DFT results

Task: estimate the rev-vdW-DF2//r²SCAN+rVV10 result for the reaction O-W(NtBu)2(NMe2)* + NH3 → O-W(NtBu)2(NH2)* + HNMe2 (co-reactant's ligand exchange; following O-H* + W(NtBu)2(NMe2)2 → O-W(NtBu)2(NMe2)* + HNMe2; the grafted W is bonded to one O of the surface) on (101) surface of α-cristobalite SiO₂ with 4.9 Q³ silanols per nm² (1.63 nm² surface cell) (remark: not checked against measurements).
Answer: reactant Ead (negative for exothermic adsorption) -0.69 eV, net energy change from isolated reactants to isolated products 0.52 eV, net energy change from isolated reactants to isolated products at the most favorable site examined 0.30 eV, reaction energy ΔEr before product desorption, referenced to the separated reactants 0.22 eV and desorption energy E_des of the gaseous product 0.29 eV

Task: estimate the rev-vdW-DF2//r²SCAN+rVV10 result for the etch step (*Ge)3GeH + N2O(g) → (*Ge)2GeH-O-*Ge + N2(g) (N2O inserting O into the Ge-Ge back bond) on Ge(111), with one H on each top Ge atom (1.25 nm² cell) (remark: not checked against measurements).
Answer: initial-state adsorption energy Ead (negative for binding) -0.15 eV, net energy change from isolated reactants to isolated products -1.91 eV, reaction energy before product desorption (relative to isolated reactants) -2.01 eV and desorption energy of the gas-phase product 0.10 eV